Calculated properties

Crystal, Space group, System, Method, Remark, Harmonic mean of the directional hole effective masses [m_e]
CaGe₄O₉, "C2, #5", (010)-plane biaxial strain: +1%, GGA-PBEsol, doubtful, 3.444
Ag4Zn2TiGeSe8, C2, -, GGA-PBEsol, doubtful, 0.947
Sr2YBiO2Te3, Cm, -, r2SCAN+rVV10, -, 0.575
C8H12S4, P-1, -, optB86b-vdW, doubtful, 2.189